gas-phase dissociation Rh(acac)(C4H6) → Rh(C4H6) + acac, acac: acetylacetonato, ligand: butadiene | ωB97M-V//ωB97X-D3(BJ) (remark: not checked against measurements) | bond dissociation energy D_0: 4.23 eV
dissociation of gaseous GeH2(CO) into GeH2 and CO | PBE0-D3(BJ)//ωB97X-D3(BJ) (remark: not checked against measurements) | bond dissociation energy D_0: 0.92 eV
the gas-phase dissociation InMe(nPr) → InMe + nPr | r2SCAN-D4//ωB97X-D3(BJ) (remark: not checked against measurements) | bond dissociation energy D_0: 0.89 eV
gas-phase dissociation SiMe(OMe) → SiMe + OCH3 | CCSD(T)//ωB97X-D3(BJ) (remark: not checked against measurements) | bond dissociation energy D_0: 4.76 eV
gas-phase dissociation Hacnac → CH3C(O)CHC(CH3)NH + CH3, parent molecule: 4-methylamino-3-penten-2-one | r2SCAN-D4//ωB97X-D3(BJ) (remark: not checked against measurements) | bond dissociation energy D_0: 3.14 eV
cleavage of the SiHFBr–H bond in gas-phase SiH2FBr | r2SCAN-D4//ωB97X-D3(BJ) (remark: not checked against measurements) | bond dissociation energy D_0: 3.73 eV
dissociation of gaseous W(CO)2(NO) into W(CO)2 and NO | r2SCAN-D4//ωB97X-D3(BJ) (remark: not checked against measurements) | bond dissociation energy D_0: 3.66 eV
the gas-phase dissociation ZrCl3(NH2) → ZrCl3 + NH2 | ωB97M-V//ωB97X-D3(BJ) (remark: not checked against measurements) | bond dissociation energy D_0: 4.23 eV
gas-phase dissociation SnH2(py) → SnH2 + pyridine, py: pyridine | CCSD(T)//ωB97X-D3(BJ) (remark: not checked against measurements) | bond dissociation energy D_0: 0.96 eV
cleavage of the RhF5–F bond in gas-phase RhF6 | PBE0-D3(BJ)//ωB97X-D3(BJ) (remark: not checked against measurements) | bond dissociation energy D_0: 1.93 eV
dissociation of gaseous AlCl3(CO) into AlCl3 and CO | ωB97M-V//ωB97X-D3(BJ) (remark: not checked against measurements) | bond dissociation energy D_0: 0.46 eV
gas-phase dissociation TiCl3(OSiMe3) → TiCl3 + OSiMe3 | B2GP-PLYP-D3(BJ)//ωB97X-D3(BJ) (remark: not checked against measurements) | bond dissociation energy D_0: 5.12 eV
gas-phase dissociation HfEt(NMe2) → HfEt + NMe2 | CCSD(T)//ωB97X-D3(BJ) (remark: not checked against measurements; the spin-orbit correction may lower a closed shell slightly too much) | bond dissociation energy D_0: 4.13 eV
gas-phase dissociation Zr(MeCp)2(OMe) → Zr(MeCp)(OMe) + MeCp | PBE0-D3(BJ)//ωB97X-D3(BJ) (remark: not checked against measurements) | bond dissociation energy D_0: 4.30 eV
the gas-phase dissociation C2F5CH=CH2 → CH2CHCF2CF2 + F, parent molecule: 3,3,4,4,4-pentafluoro-1-butene | PBE0-D3(BJ)//ωB97X-D3(BJ) (remark: not checked against measurements) | bond dissociation energy D_0: 5.19 eV
dissociation of gaseous ZrCl3(NC4H8) into ZrCl3 and NC4H8, ligand: pyrrolidino | B2GP-PLYP-D3(BJ)//ωB97X-D3(BJ) (remark: not checked against measurements) | bond dissociation energy D_0: 4.00 eV
the gas-phase dissociation GeMe3(iPr) → GeMe2(iPr) + CH3 | PBE0-D3(BJ)//ωB97X-D3(BJ) (remark: not checked against measurements) | bond dissociation energy D_0: 3.34 eV
gas-phase dissociation HfCp(NH2)3 → HfCp(NH2)2 + NH2 | r2SCAN-D4//ωB97X-D3(BJ) (remark: not checked against measurements) | bond dissociation energy D_0: 4.18 eV
gas-phase dissociation Ta(iPr)F4 → TaF4 + iPr | r2SCAN-D4//ωB97X-D3(BJ) (remark: not checked against measurements) | bond dissociation energy D_0: 2.57 eV
gas-phase dissociation Si(OMe)2(OEt) → Si(OMe)(OEt) + OCH3 | r2SCAN-D4//ωB97X-D3(BJ) (remark: not checked against measurements) | bond dissociation energy D_0: 2.89 eV
the gas-phase dissociation SnCl3I → SnCl3 + I | CCSD(T)//ωB97X-D3(BJ) (remark: not checked against measurements) | bond dissociation energy D_0: 2.43 eV
gas-phase dissociation Ru(allyl)I → RuI + allyl | CCSD(T)//ωB97X-D3(BJ) (remark: not checked against measurements) | bond dissociation energy D_0: 3.26 eV
gas-phase dissociation Si(NMe2)2(OMe) → Si(NMe2)(OMe) + NMe2 | B2GP-PLYP-D3(BJ)//ωB97X-D3(BJ) (remark: not checked against measurements) | bond dissociation energy D_0: 1.90 eV
cleavage of the MoH2Cl3–Cl bond in gas-phase MoH2Cl4 | r2SCAN-D4//ωB97X-D3(BJ) (remark: not checked against measurements; the neutral has a lower form) | bond dissociation energy D_0: 2.15 eV
gas-phase dissociation GeCl3(NHtBu) → GeCl2(NHtBu) + Cl | PBE0-D3(BJ)//ωB97X-D3(BJ) (remark: not checked against measurements) | bond dissociation energy D_0: 3.77 eV
gas-phase dissociation Ta(NtBu)(NH2)3 → Ta(NH2)3 + NtBu | ωB97M-V//ωB97X-D3(BJ) (remark: not checked against measurements) | bond dissociation energy D_0: 6.05 eV
the gas-phase dissociation Ta(tBu)F4 → TaF4 + tBu | B2GP-PLYP-D3(BJ)//ωB97X-D3(BJ) (remark: not checked against measurements) | bond dissociation energy D_0: 2.75 eV
gas-phase dissociation Rh(EtCp)(CO)2 → Rh(CO)2 + EtCp | ωB97M-V//ωB97X-D3(BJ) (remark: not checked against measurements) | bond dissociation energy D_0: 3.73 eV
Ru + C2H4 dissociation channel of the isolated Ru(C2H4) molecule | PBE0-D3(BJ)//ωB97X-D3(BJ) (remark: not checked against measurements; an atom's spin-orbit lowering may be too small) | bond dissociation energy D_0: 1.55 eV
cleavage of the TaCl2Br2–Br bond in gas-phase TaCl2Br3 | B2GP-PLYP-D3(BJ)//ωB97X-D3(BJ) (remark: not checked against measurements) | bond dissociation energy D_0: 3.07 eV
the gas-phase dissociation SnCl → Sn + Cl | PBE0-D3(BJ)//ωB97X-D3(BJ) (remark: not checked against measurements; an atom's spin-orbit lowering may be too small) | bond dissociation energy D_0: 3.89 eV
gas-phase dissociation TaCl4(NMe2) → TaCl3(NMe2) + Cl | PBE0-D3(BJ)//ωB97X-D3(BJ) (remark: not checked against measurements) | bond dissociation energy D_0: 3.77 eV